[DFT-LDA] Pt5S2Se8 (P-3m1), neutral native platinum interstitial, 45-atom cell, chemical potentials of the pure elements (remark: doubtful: it includes the strain energy of another functional's geometry): formation energy = 1.47 eV
[DFT (PBEsol)] TiHfBN (R3m), neutral vacancy on the boron sublattice, 28-atom cell, chemical potentials of the pure elements: formation energy = 0.26 eV